Calculated properties

With SOGGA, we obtain for BaPtCu (P-6m2) a density of states within about 0.4 eV of the Fermi level of 0.439 states/eV per atom.
With r2SCAN, we obtain for an In_{Mg} center in tetragonal Mg₂TaPd₉ (P4/mmm) (1 of 8 replaced) a density of states within about 0.4 eV of the Fermi level of 0.621 states/eV per atom.
Calculations on an As_{P} center (site 1 of 3) in monoclinic W₂P₃ (C2/m) (1 of 18 replaced) with SOGGA11 yield a density of states within about 0.4 eV of the Fermi level of 0.352 states/eV per atom.
Calculations on Li substituting for Al (site 2 of 3) in MoAl5 (P6322) (10% Li) with HSE06 yield a density of states within about 0.4 eV of the Fermi level of 0.413 states/eV per atom.
With HSE12, we obtain for a Fe_{Al} center (11-fold site) in delta-Pd₂Al₃ (1 of 18 replaced) a density of states within about 0.4 eV of the Fermi level of 0.214 states/eV per atom, a spin polarisation near the Fermi level of -4.82 %, a net spin moment of the cell of 3.962 μB and a largest spin moment on one atom of 3.706 μB.
Calculations on monoclinic Ti₅MnIr₆ (P2/m) with MS-B86bl (remark: not the ground state) yield a density of states within about 0.4 eV of the Fermi level of 0.639 states/eV per atom, a spin polarisation near the Fermi level of -12.06 % and a largest spin moment on one atom of 3.798 μB.
With PBEsol, we obtain for a neutral W-on-Mo antisite (next to 4 Mo and 4 W) in NbW2Mo3 (Cmmm) (36-atom cell) a density of states within about 0.4 eV of the Fermi level of 0.484 states/eV per atom.
Calculations on Ag substituting for Au (next to 1 Au, 4 Bi, 4 Cu and 1 Sn) in Au2Cu2SnBi (I4mm) (1 in 10) with PBEsol yield a density of states within about 0.4 eV of the Fermi level of 0.343 states/eV per atom.
Calculations on substitutional vanadium on the Ta site in tetragonal TiTaCo₂Al₄ (P4mm) (1 of 4 replaced) with HSE06 yield a density of states within about 0.4 eV of the Fermi level of 0.424 states/eV per atom.
Calculations on a Rh_{Ga} (q = 0) center in tetragonal RhPdZnGa (P4mm) (32 atoms per supercell) with r2SCAN+D3(BJ)-ATM yield a density of states within about 0.4 eV of the Fermi level of 0.338 states/eV per atom.
With r2SCAN, we obtain for a V_{Se} (q = 0) center in hexagonal ordered ScSe₀.₅S₀.₅ (P6₃/mmc) (32 atoms per supercell) (remark: doubtful: the average over energy may be far from the value at the Fermi level itself, and can even change the other way) a density of states within about 0.4 eV of the Fermi level of 0.439 states/eV per atom.
With MS0, we obtain for trigonal HfZrS₃Te (P3̄m1) a density of states within about 0.4 eV of the Fermi level of 0.264 states/eV per atom.